Calculated properties

Formula	Case	Theory	Remark	Internuclear distance of the zinc-oxygen bond [Å]	Substrate–adsorbate bond distance d(Zn–N) [Å]
hydroxylated wurtzite ZnO(0001) (5.6 bridging OH/nm²)	surface Zn atom (bonded to 3 O, and to N of the adsorbate; 1.2 Å below the adsorbate-free surface's top heavy atom) beside intact adsorbed SiMe3(NMe2), coverage 0.92 per nm²	r²SCAN+rVV10	the slab has an unscreened polarization field; a bond of the surface opens	1.98	2.22